Calculated properties

- monoclinic HfO2, Ca_Hf-Si_Hf pair, charge -1, spin 1/2, about C1 symmetry, nucleus: Hf with 7 O at 2.05 to 2.23 Å, 3.1 Å from the atom with the most spin: DD-PBE0 on HSE06 geometries (remark: this charge is never the stable one; the isotropic part lacks core polarization) isotropic ¹⁷⁷Hf hyperfine coupling a -9.16 MHz, axial ¹⁷⁷Hf hyperfine coupling b (A∥ = a + 2b) -0.44 MHz